DFT results

compound & symmetry & system & method & ⁶⁹Ga nuclear quadrupole coupling eQV_zz/h [MHz] & atomic spin population (Voronoi partitioning) [electrons] \\
\hline
wurtzite GaN & P63mc & Ga on N's site, charge 0, spin 1, about C3v symmetry, nucleus: Ga with 3 N at 1.92 to 1.94 Å and 1 Ga at 2.30 Å, 2.3 Å from the atom with the most spin, mean of 3 alike & PBEsol on HSE06 geometries & 18.2 & 0.178 \\